Simulation summary

Formula, Symmetry, Case, Theory, Remark, Increase in inverse thermal conductivity at 300 K [m K/kW]
β-Si3N4, P63/m, "H on N's site, 2c (on the threefold axis) N site, neutral, H relaxed off the site, 1e20 defects/cm³, averaged over directions", PBEsol (partly with r2SCAN force constants) + T-matrix and Boltzmann transport, "the same calculation in r2SCAN missed its lab check; this method makes the pure crystal's conductivity far too high; rough, as an atom is too loosely held to be harmonic", 9.8